DFT results

| crystal | case | functional | remark | log10[uptake rate on Ru(0001) / uptake rate on HfO2] at 250 °C |
|---|---|---|---|---|
| Ru(0001) (clean) vs. a-HfO2 (6.7 OH nm⁻²) | initial uptake of MoO2Cl2 after the inhibitor (dimethylamino)trimethylsilane (100 Pa; a layer with a one-molecule gap in each cell wherever it stays), precursor at 10 Pa | transition-state theory on rev-vdW-DF2//r2SCAN+rVV10 (no better than guessing on published processes) | this method missed its lab check on sticking probabilities; first steps on ideal surfaces, not a film's selectivity; one patch of a glass that a learned potential made; this approach missed its lab check on selectivity; uptake on Ru(0001) may be too high | 0.6 |